| crystal | space group | case | theory | remark | calculated band gap [eV] | expt. |
|---|---|---|---|---|---|---|
| Mo₃SSe₄Te | Cm | -1.2% biaxial strain in the (100) plane | optB86b-vdW | - | 0.8 | - |
| rock-salt LaS | Fm-3m | - | HSEsol | - | 0.0 | band gap = 0 eV (a metal, no gap) |
| CsKZn2P2 | P-3m1 | - | SCAN | - | 0.9 | - |
| PbGe₂Si₂ | R3m | on the lattice of SnGe2Si2 | HISS | doubtful | 0.3 | - |
| Al₂AsSb | R3m | - | TPSSh | - | 1.2 | - |
| Rh2CdHg3 | Cmmm | -1.5% uniaxial strain along [010] | DFT-HSE06 | - | 0.0 | - |
| MgZn3S2Se2 | P3m1 | - | DFT-HSE06 | - | 2.8 | - |
| K₂SrZn₂S₄ | C2/m | - | DFT (LDA) | - | 1.9 | - |